Simulation summary

With r2SCAN+rVV10, we obtain for the reaction In(CH3)2* → InCH3* + CH3* (decomposition of an adsorbed fragment; the group's CH3 moves to a surface Ga atom that is three or more bonds from its site, and its In atom bonds to a surface Ga atom that is bonded to its site) at two bonded surface atoms (Ga-CH3 and Sb-In(CH3)2) on otherwise clean GaSb(110) surface (periodic surface cell, 1.58 nm²) (remark: the surface rearranged as it relaxed) a new C-Ga bond length in the product of 1.98 Å and a new In-Ga bond length in the product of 2.67 Å.
With r2SCAN+rVV10, we obtain for the reaction O-GaEt2* + N2H4 → O-GaEt(NHNH2)* + C2H6 (co-reactant's ligand exchange; following O-H* + GaEt3 → O-GaEt2* + C2H6; the grafted Ga is bonded to one O and one OH of the surface) on α-cristobalite SiO₂(101) with a single-silanol surface concentration of 4.9 × 10¹⁴ cm⁻² (slab area 1.63 nm² per cell) (remark: not checked against measurements; includes a rearrangement of the surface) a ΔE_ads of the pre-reaction complex (negative when bound) of -1.18 eV.